Experimentally, MgSiO3 (enstatite, Pbca) has a band gap of 8.8 eV (300 K, normal-incidence specular reflectance). We ran PBE0 on magnesium metasilicate (MgSiO<sub>3</sub>) in C2/m and found that its calculated E<sub>g</sub> (direct) is 7.328 eV.